First-principles data

When the Ta-Fe-Ru compound Ta$_5$FeRu$_6$ in Immm, no. 71 is calculated with DFT-r2SCAN, the incompressibility is 259 GPa.
We ran r2SCAN+rVV10 on bismuth magnesium telluride (Bi$_2$MgTe$_4$) in C2/m, no. 12 and found that its incompressibility is 29 GPa.
When cesium nitrite in P3$_1$21, no. 152 is calculated with DFT-r2SCAN, the incompressibility is 18 GPa.
When Sr$_6$PbZr(BO$_3$)$_6$ in R-3, no. 148 is calculated with r2SCAN+rVV10, the incompressibility is 58 GPa.
We ran DFT-r2SCAN on thallium erbium zinc sulfide (TlErZnS$_3$) in Cmcm, no. 63 and found that its incompressibility is 35 GPa.
We ran r2SCAN+rVV10 on CsHf$_{12}$B$_{16}$Bi$_7$ in P3m1, no. 156 and found that its incompressibility is 58 GPa.
When lithium cobalt phosphide (LiCoP) in P-62m, no. 189 is calculated with r2SCAN+rVV10, the incompressibility is 137 GPa.
We ran DFT-r2SCAN on TiVZnC in P63mc and found that its incompressibility is 150 GPa.
We ran DFT-r2SCAN on HfPd2Zn in Fm-3m and found that its incompressibility is 165 GPa.
When the Na-Ni-Zn-Ga compound NaNi$_{28}$Zn$_{22}$Ga$_5$ in C2/m, no. 12 is calculated with DFT-r2SCAN, the incompressibility is 163 GPa.
We ran DFT-r2SCAN on Pt3Be in Pm-3m and found that its incompressibility is 248 GPa.
We ran r2SCAN+rVV10 on orthorhombic potassium thioantimonate and found that its incompressibility is 19 GPa.
When the Th-Pt compound ThPt$_3$ in P6$_3$/mmc, no. 194 is calculated with DFT-r2SCAN, the incompressibility is 186 GPa.
We ran DFT-r2SCAN on BaSrMg4N4 in P-3m1 and found that its incompressibility is 97 GPa.
When gold indium oxide (AuInO$_2$) in P6$_3$/mmc, no. 194 is calculated with DFT-r2SCAN, the incompressibility is 140 GPa.
When the Ta-Ni-Pd-Au compound TaNiPd$_4$Au$_4$ in C2/m, no. 12 is calculated with DFT-r2SCAN, the incompressibility is 177 GPa.
When Na$_2$NbSbO$_6$ in R3, no. 146 is calculated with DFT-r2SCAN, the incompressibility is 84 GPa.
When α-molybdenum trioxide is calculated with r2SCAN+U, the incompressibility is 43 GPa.
When AsS$_2$ in P2$_1$, no. 4 is calculated with r2SCAN+rVV10, the incompressibility is 18 GPa.
We ran DFT-r2SCAN on Hf4Mo4C7N in P63mc and found that its incompressibility is 303 GPa.
When HfTi3O8 in C222 is calculated with r2SCAN+rVV10, the incompressibility is 200 GPa.
When KNa$_2$PO$_4$ in I-42m, no. 121 is calculated with DFT-r2SCAN, the incompressibility is 53 GPa.
When germanium dioxide in I4/m, no. 87 is calculated with DFT-r2SCAN, the incompressibility is 148 GPa. Experimentally, GeO2 (rutile type, P42/mnm) has a bulk modulus of 265 GPa (K' fixed at 4, high-pressure X-ray diffraction).
When palladium aluminum germanide (Pd$_3$Al$_4$Ge) in R3m, no. 160 is calculated with DFT-r2SCAN, the incompressibility is 131 GPa.